Computed values

With r²SCAN + spin-orbit coupling, we obtain for cubic CaPd₃O₄ (space group #223) (remark: The undoped crystal's own electrons and holes change the coefficient by 10 μV/K or more up to 10²⁰ per cm³ at 300 K, up to 10²¹ at 600 K and up to 10²¹ at 900 K, and the second set's often at heavier doping and lower temperature too. Those values, of which some even have their sign reversed, hang on the overlap, and on giving electrons and holes the same relaxation time. r2SCAN can close a real gap) an undoped Seebeck coefficient α at room temperature (scattering rate ∝ DOS) of 8 μV K⁻¹, an undoped Seebeck coefficient α at 600 K (scattering rate ∝ DOS) of -42 μV K⁻¹ and an undoped Seebeck coefficient α at 900 K (scattering rate ∝ DOS) of -61 μV K⁻¹.

With r²SCAN, we obtain for ZnZrNb2O8 (space group P2) a NLO coefficient d_powder of 1.17 pm/V, a maximum second-order NLO coefficient d for co-polarized fundamental and SH waves of 1.98 pm/V and a Miller's delta of 0.017 pm/V.

Calculations on electrons in monoclinic LiGa(NH₂)₄ (space group #4) with r²SCAN + spin-orbit coupling yield a S at carrier concentration 1e+18 cm⁻³ and T = 300 K of -394 μV K⁻¹, a S at carrier concentration 1e+19 cm⁻³ and T = 300 K of -204 μV K⁻¹ and a S at carrier concentration 1e+20 cm⁻³ and T = 300 K of -64 μV K⁻¹.

With r²SCAN, we obtain for orthorhombic KMoO₂(AsO₄) (space group #62) (at 300 K) a v_median of heat carriers along the axis of largest κ of 1.7 km s⁻¹ and a median lifetime of heat-carrying phonons along the direction of highest thermal conductivity of 1.4 ps.